Computed values

PBEsol+DMFT predicts that a (010) film of Ru2CuAl3 (about 12 Å thick ({110} on the underlying cubic axes), with W for the outermost Ru) has a largest long-lived d-shell local moment in the paramagnetic state of 0.058 μB, a largest equal-time local magnetic moment of any d shell of 1.354 μB and a mass enhancement factor of 1.041.